With DFT (PBEsol), we obtain for H migration by the interstitial mechanism in rock-salt TiN [Fm-3m] (path: the lowest for long-range travel) (remark: not checked against measurements) a migration barrier E$_{m}$ of 0.32 eV.
With RPBE, we obtain for the silicon adatom on the C49 TiSi$_{2}$(001) face terminated by both silicon and titanium (unreconstructed) (remark: the same calculation in r2SCAN missed its lab check on pure metals' adatoms; this ideal face wouldn't be stable in equilibrium) an E$_{m}$ (∥ [100]) of 0.48 eV, a migration energy barrier E$_{m}$ along [100] with respect to the path's lowest metastable configuration of 0.02 eV, a migration barrier perpendicular to [100] of 1.54 eV and a diffusion barrier across [100] measured from the lowest-energy metastable state on the pathway of 1.09 eV.
Calculations on vacancy-assisted diffusion of substitutional La on In sites in bixbyite In$_{2}$O$_{3}$ (path: the lowest for long-range travel, charge -3) with HSE06 hybrid DFT (remark: not checked against measurements) yield a migration barrier E$_{m}$ of 2.44 eV.
Calculations on diffusion of the Co self-interstitial along the Σ11 (113)[1-10] symmetric tilt grain boundary in fluorite CoSi2 with DFT (PBEsol) (remark: not checked against measurements) yield an activation energy for migration along [1-10] of 2.18 eV.
Calculations on the Al atom adsorbed on the Al-terminated (101) surface of Al$_{4}$Ca (space group I4/mmm) (ideal surface with the energetically preferred termination) with r2SCAN meta-GGA (remark: this method missed its lab check on pure metals' adatoms; this ideal face wouldn't be stable in equilibrium) yield an E$_{m}$ (∥ [010]) of 0.63 eV, a migration energy barrier E$_{m}$ along [010] with respect to the path's lowest metastable configuration of 0.58 eV and a migration barrier perpendicular to [010] of 1.00 eV.
With r2SCAN meta-GGA, we obtain for vacancy-assisted diffusion of substitutional W on Ti sites in anatase (TiO$_{2}$) (path: the lowest for long-range travel along one line, charge -2) (remark: not checked against measurements) a migration barrier E$_{m}$ of 2.73 eV, an activation volume for migration (positive when the barrier increases with pressure) of 2.0 Å3, a dE_m/dε for in-plane biaxial strain, (001) plane (ε > 0 in tension) of 234 meV/%, a (∂E$_{m}$/∂ε)_min over orientations, uniaxial stress along [100], tension positive of 69 meV/% and an upper limit over orientations of the slope of hopping barrier versus tensile strain, uniaxial loading along [100] of 120 meV/%.
With DFT (PBEsol), we obtain for the Ta adatom on Al-terminated D022 Al3Ta(101) (ideal cut, lowest-energy termination) (remark: the same calculation in r2SCAN missed its lab check on pure metals' adatoms; its lowest form is Ta on Al's site plus Al adatom; a lower path may exist; this ideal face wouldn't be stable in equilibrium) an E$_{m}$ (∥ [010]) of 1.52 eV, a total activation energy of diffusion (E$_{form}$ + E$_{mig}$) in the [010] direction, stoichiometric crystal at 300 °C of 1.77 eV, a saddle-point energy E$_{sp}$ for jumps parallel to [010], measured from the unreconstructed defect of 0.54 eV, a migration barrier perpendicular to [010] of 2.43 eV, an E$_{f}$ + E$_{m}$, diffusion ⊥ [010], stoichiometric, 300 °C of 2.68 eV and an E$_{saddle}$ (⊥ [010], relative to the unreconstructed defect) of 1.45 eV.
Calculations on V$_\text{Al}$ in PtAl$_{2}$ [Fm-3m, #225] with r2SCAN meta-GGA (remark: this method missed its lab check on diffusion in compounds) yield a migration barrier E$_{m}$ of 1.04 eV and an activation energy for diffusion (formation + migration), stoichiometric crystal at 300 °C of 3.11 eV.
With RPBE, we obtain for the Si adatom on the MnP-type RhSi(001) surface with Si termination (ideal surface with the energetically preferred termination) (remark: the same calculation in r2SCAN missed its lab check on pure metals' adatoms; its lowest form is Si vacancy plus 2 × Si adatom; a lower form of the defect may exist; this ideal face wouldn't be stable in equilibrium) an E$_{m}$ (∥ [010]) of 0.81 eV and a migration energy barrier E$_{m}$ along [010] with respect to the path's lowest metastable configuration of 0.71 eV.
With RPBE, we obtain for diffusion of the Si self-interstitial along the (114)[1-10] symmetric tilt grain boundary in C11b WSi2 (remark: not checked against measurements) an activation energy for migration along [1-10] of 0.23 eV.
With PBEsol on r2SCAN geometries, we obtain for vacancy-assisted Al migration in Ta$_{2}$C [P-3m1, #164] (substitutional on the Ta site, paired with V_Ta) (remark: not checked against measurements; activation energies built on it missed their lab check) a migration barrier within the (001) plane of 3.46 eV, an upper limit on the migration energy for diffusion in all three dimensions of 5.71 eV and a highest saddle-point energy for solute jumps, relative to the most stable solute–vacancy pair of 1.83 eV.
With HSE06 hybrid DFT, we obtain for Sn migration by the vacancy mechanism in monoclinic ZrO2 [P21/c] (path: the lowest for long-range travel along one line, on Zr's site, paired with a vacancy of Zr, charge -4) (remark: not checked against measurements) a migration barrier E$_{m}$ of 2.40 eV.
With r2SCAN meta-GGA, we obtain for V_Al migration along the CsCl-type NiAl Σ3(111)[1-10] STGB (remark: not checked against measurements) an activation energy for migration along [1-10] of 1.69 eV, an activation energy for migration along [11-2] of 1.69 eV, an excess migration barrier over bulk for the easiest direction of -0.30 eV and a migration barrier in the easiest direction minus the bulk's, plus the segregation energy of -0.51 eV.
With RPBE on r2SCAN geometries, we obtain for Mn migration by the vacancy mechanism in ZrN [Fm-3m] (on N's site, paired with a vacancy of N) (remark: not checked against measurements; activation energies built on it missed their lab check) a migration barrier in all three dimensions of 2.22 eV and a highest saddle-point energy for solute jumps, relative to the most stable solute–vacancy pair of 1.30 eV.
Calculations on diffusion of the Al self-interstitial along the Σ11 (113)[1-10] symmetric tilt grain boundary in L12 Al3Sc with RPBE (remark: not checked against measurements) yield an activation energy for migration along [1-10] of 0.74 eV, an activation energy for migration along [33-2] of 0.78 eV, an excess migration barrier over bulk for the easiest direction of 0.68 eV and a migration barrier in the easiest direction minus the bulk's, plus the segregation energy of -0.79 eV.
With DFT (PBEsol), we obtain for diffusion of the Sc self-interstitial along the coincidence interface of Al3Sc(111) with O-terminated α-quartz SiO2(0001) (coincidence-site match of 3:4 surface cells, θ = 30°, SiO$_{2}$ strain 1.7%, 1.7%) (remark: the same calculation in r2SCAN missed its lab check; an idealized interface; metastable, as the host can rebuild around the defect; a path might leave an antisite behind; may depend on the cell's width; a lower structure may exist) an activation energy for migration along [10-1] of 2.02 eV and an activation energy for migration along [-12-1] of 2.02 eV.
Calculations on Al interstitial migration in diamond cubic Si [Fd-3m, #227] (path: the lowest for long-range travel, charge +1) with DFT (PBEsol) yield a migration barrier E$_{m}$ of 1.16 eV.
Calculations on vacancy-assisted Co migration in Mo$_{2}$N [I4$_{1}$/amd, #141] (substitutional on the Mo site, paired with V_Mo) with optB86b-vdW on r2SCAN geometries (remark: not checked against measurements; the host's order may not be its lowest; the perfect host can distort, which makes this less sure; a lower path may be missing; activation energies built on it missed their lab check) yield a migration barrier in all three dimensions of 2.36 eV and a highest saddle-point energy for solute jumps, relative to the most stable solute–vacancy pair of 1.14 eV.
Calculations on vacancy-assisted Cu migration in HfB$_{2}$ [P6/mmm, #191] (substitutional on the Hf site, paired with V_Hf) with r2SCAN meta-GGA (remark: not checked against measurements; an upper bound; activation energies built on it missed their lab check) yield a migration barrier within the (001) plane of 4.51 eV, an upper limit on the migration energy for diffusion in all three dimensions of 8.70 eV and a highest saddle-point energy for solute jumps, relative to the most stable solute–vacancy pair of 0.13 eV.
Calculations on diffusion of the Ni vacancy along the (011) twin boundary in MnP-type NiSi with RPBE (remark: not checked against measurements) yield an activation energy for migration along [100] of 1.78 eV, an activation energy for migration along [01-1] of 1.73 eV, an excess migration barrier over bulk for the easiest direction of -0.09 eV and a migration barrier in the easiest direction minus the bulk's, plus the segregation energy of -0.31 eV.
With DFT (PBEsol), we obtain for Pt interstitial migration in α-quartz SiO$_{2}$ [P3$_{2}$21, #154] (path: the lowest for long-range travel along one line, charge 0) (remark: not checked against measurements) a migration barrier E$_{m}$ of 0.51 eV.
Calculations on La interstitial migration in β-SiC (path: the lowest for long-range travel, charge +3) with DFT (PBEsol) (remark: not checked against measurements) yield a migration barrier E$_{m}$ of 2.80 eV, an activation volume for migration (positive when the barrier increases with pressure) of 0.8 Å3, a rate of change of the diffusion barrier with equibiaxial tensile strain in the (001) plane, lowest value over orientations of -99 meV/%, a rate of change of the diffusion barrier with equibiaxial tensile strain in the (001) plane, highest value over orientations of 155 meV/%, a (∂E$_{m}$/∂ε)_min over orientations, uniaxial stress along [110], tension positive of -52 meV/% and an upper limit over orientations of the slope of hopping barrier versus tensile strain, uniaxial loading along [110] of 188 meV/%.
With DFT (PBEsol), we obtain for V$_\text{Ti}$ in TiSi [Pnma, #62] (remark: the same calculation in r2SCAN missed its lab check on diffusion in compounds) an energy barrier for migration in the a direction, E$_{m}$ of 3.55 eV, a Q$_{a}$ (E$_{f}$ + E$_{m}$), stoichiometric crystal at 300 °C of 5.94 eV, an E$_{m}$ along b of 3.08 eV, an activation energy for diffusion along b (formation + migration), stoichiometric crystal at 300 °C of 5.47 eV, an E$_{m}$ along c of 3.55 eV and a c-axis diffusion activation energy Q, E$_{f}$ + E$_{m}$, stoichiometric composition at 300 °C of 5.94 eV.
Calculations on V$_\text{Si}$ in CoSi [P2$_{1}$3, #198] with DFT (PBEsol) (remark: the same calculation in r2SCAN missed its lab check on diffusion in compounds) yield a migration barrier E$_{m}$ of 1.02 eV and an activation energy for diffusion (formation + migration), stoichiometric crystal at 300 °C of 2.93 eV.
Calculations on W interstitial migration in IrO$_{2}$ [P4$_{2}$/mnm, #136] with HSE06 on r2SCAN geometries (remark: not checked against measurements; a hybrid on so coarse a k-mesh is unreliable in a metal) yield an E$_{m}$ along [001] of -4.24 eV.
Calculations on Co migration by the vacancy mechanism in RuTi [Pm-3m] (on Ti's site, paired with a vacancy of Ti) with r2SCAN meta-GGA (remark: not checked against measurements; an upper bound; activation energies built on it missed their lab check) yield a migration barrier in all three dimensions of 2.77 eV and a highest saddle-point energy for solute jumps, relative to the most stable solute–vacancy pair of 2.23 eV.
Calculations on the Al adatom on Al/Cu-terminated θ-CuAl2(101) (topmost atoms moved to the most favorable positions found, as-cut periodicity retained) with r2SCAN meta-GGA (remark: this method missed its lab check on pure metals' adatoms; this form of the face wouldn't be stable in equilibrium; the path runs obliquely to this direction) yield an E$_{m}$ (∥ [-1-11]) of 0.69 eV, a total activation energy of diffusion (E$_{form}$ + E$_{mig}$) in the [-1-11] direction, stoichiometric crystal at 300 °C of 1.31 eV, a migration barrier perpendicular to [-1-11] of 0.69 eV and an E$_{f}$ + E$_{m}$, diffusion ⊥ [-1-11], stoichiometric, 300 °C of 1.31 eV.
Calculations on the Si vacancy at the Y-terminated YSi(010) surface (CrB structure) (ideal surface with the energetically preferred termination) with RPBE (remark: the same calculation in r2SCAN missed its lab check on pure metals' adatoms; uses lower magnetic states in which it wasn't relaxed; this ideal face wouldn't be stable in equilibrium) yield an E$_{m}$ (∥ [001]) of 2.50 eV, a total activation energy of diffusion (E$_{form}$ + E$_{mig}$) in the [001] direction, stoichiometric crystal at 300 °C of 4.07 eV, a migration barrier perpendicular to [001] of 2.86 eV and an E$_{f}$ + E$_{m}$, diffusion ⊥ [001], stoichiometric, 300 °C of 4.44 eV.
With optB86b-vdW on r2SCAN geometries, we obtain for Si migration by the vacancy mechanism in Nb2N [P-31m] (on Nb's site, paired with a vacancy of Nb) (remark: not checked against measurements; activation energies built on it missed their lab check) a migration barrier in all three dimensions of 3.12 eV and a highest saddle-point energy for solute jumps, relative to the most stable solute–vacancy pair of 2.96 eV.
With r2SCAN meta-GGA, we obtain for Ni vacancy in Ni2Al3 [P-3m1] (remark: this method missed its lab check on diffusion in compounds) a migration barrier in the basal plane of 2.59 eV, a Q⊥c (formation plus migration), stoichiometric crystal at 300 °C of 3.41 eV, an E$_{m}$ along c of 2.72 eV and a c-axis diffusion activation energy Q, E$_{f}$ + E$_{m}$, stoichiometric composition at 300 °C of 3.54 eV.
Calculations on the Si atom adsorbed on the Si-terminated C40-VSi$_{2}$(10-10) surface (topmost atoms moved to the most favorable positions found, as-cut periodicity retained) with RPBE (remark: the same calculation in r2SCAN missed its lab check on pure metals' adatoms; its lowest form is Si vacancy plus 2 × Si adatom; this form of the face wouldn't be stable in equilibrium) yield an E$_{m}$ (∥ [010]) of 0.96 eV, a migration energy barrier E$_{m}$ along [010] with respect to the path's lowest metastable configuration of 0.63 eV and a saddle-point energy E$_{sp}$ for jumps parallel to [010], measured from the unreconstructed defect of 0.63 eV.
With RPBE, we obtain for diffusion of the Si vacancy along the coincidence interface of tetragonal MoSi2(110) with bcc Ta(110) (CSL-type match of 3:7 surface cells, in-plane rotation 24.7°, Ta strain 1.4% and -3.1%) (remark: the same calculation in r2SCAN missed its lab check; an idealized interface) an activation energy for migration along [-111] of 0.74 eV, an in-plane migration barrier perpendicular to [-111] of 0.74 eV, an excess migration barrier over bulk for the easiest direction of 0.21 eV and a migration barrier in the easiest direction minus the bulk's, plus the segregation energy of -0.32 eV.